| formula | symmetry | method | DOS within ~0.4 eV of E_F [states/eV per atom] |
|---|---|---|---|
| BaTeSe2 | P4mm | r2SCAN-L | 0.231 |